DFT results

r2SCAN+rVV10 run on amorphous-phase SiO2, θ(F) = 4.1 nm⁻², etch step (*O)SiF3 + CF3(g) → *O• + SiF3(CF3)(g) (CF3• breaking the last Si-O back bond, from the Si side; once the site has reacted with 2 HF), 1.45 nm² cell, Si site starting with 1.56, 1.57 and 1.57 Å bonds to F and one 1.60 Å bond to O (remark: one patch of a glass that a learned potential made; one site of one small amorphous model; the surface is metastable, as it has a lower form) finished: Si-C separation at the saddle point (bond formed in the reaction) = 2.01 Å, r(Si-O) at the TS, bond broken = 1.89 Å, ω_imag at the TS, lower bound on its absolute value = 417 1/cm